{"compound": "trigonal As₅BiSi₄", "space_group": "P-3m1", "method": "r2SCAN+rVV10", "ρ [g/cm^3]": 4.68, "cohesive energy Ec [eV atom⁻¹]": 3.75}
{"compound": "hexagonal B₄CV₃", "space_group": "P6₃/mmc", "method": "r2SCAN", "total magnetic moment per atom [Bohr magnetons per atom]": 0.00}